Simulation summary

DFT-r2SCAN run on Ag3VTe4 [P-43m], -2% biaxial strain in the (110) plane finished: lowest ω_opt(Γ) (< 0 if imaginary) = 32.45 cm-1
DFT-r2SCAN run on CaIr2Ge2 [I4/mmm] finished: lowest ω_opt(Γ) (< 0 if imaginary) = 115.9 cm-1
MACE-MPA-0 (machine-learned potential) run on WRuCu2 [I4/mmm] finished: lowest ω_opt(Γ) (< 0 if imaginary) = 117.9 cm-1
PET-OMat-S+D3(BJ) (machine-learned potential) run on ordered Ba0.5Ca0.5As [P-6m2], +2% uniaxial strain along [1-100] finished: lowest ω_opt(Γ) (< 0 if imaginary) = 80.85 cm-1
rigid-ion Morse (force field) run on zinc(II) oxide finished: lowest ω_opt(Γ) (< 0 if imaginary) = 111.0 cm-1
DFT-HSE06 run on Ag4SnSb [C2/m] finished: lowest ω_opt(Γ) (< 0 if imaginary) = 34.45 cm-1
SevenNet-l3i5 (machine-learned potential) run on Mg3HgS4 [Cmmm], +3.6% shear strain between [100] and [010] finished: lowest ω_opt(Γ) (< 0 if imaginary) = 56.85 cm-1
DFT-r2SCAN run on europium dicarbide [I4/mmm] finished: lowest ω_opt(Γ) (< 0 if imaginary) = 229.4 cm-1
DFT-PBEsol run on CrMn2Ni [P4/mmm] (remark: doubtful) finished: lowest ω_opt(Γ) (< 0 if imaginary) = 188.8 cm-1
DFT-HSE06 run on PdNiF6 [R-3], +2.25% shear strain between [0001] and [11-20] finished: lowest ω_opt(Γ) (< 0 if imaginary) = 137.3 cm-1
PET-OMat-S (machine-learned potential) run on ordered HgS0.2Se0.8 [I-4] finished: lowest ω_opt(Γ) (< 0 if imaginary) = 22.61 cm-1
DFT-HSE06 run on Ga2O3 [Pbcn], +0.5% biaxial strain in the (010) plane finished: lowest ω_opt(Γ) (< 0 if imaginary) = 137.1 cm-1
MACE-MPA-0 (machine-learned potential) run on ruthenium metal, -1.5% uniaxial strain along [0001] finished: lowest ω_opt(Γ) (< 0 if imaginary) = 188.0 cm-1
HISS run on RuCo2Ga [Fm-3m], on the lattice of FeCo2Ga finished: lowest ω_opt(Γ) (< 0 if imaginary) = 141.3 cm-1
DFT-PBEsol run on SrS2 [I4/mcm] finished: lowest ω_opt(Γ) (< 0 if imaginary) = 44.58 cm-1, direction-averaged lattice contribution to the thermal conductivity at room temperature = 4.256 W/(m K), basal-plane (⊥ c) lattice thermal conductivity at room temperature = 4.312 W/(m K), lattice contribution to the c-axis thermal conductivity at room temperature = 4.143 W/(m K), mean phonon thermal conductivity κph at room temperature, excluding phonon-isotope scattering = 4.278 W/(m K)
DFT-PBEsol run on Nb2Ru6B [Fm-3m] finished: lowest ω_opt(Γ) (< 0 if imaginary) = 122.5 cm-1, electron-phonon coupling constant λ = 0.510, conduction-electron mean free path at room temperature = 6.327 nm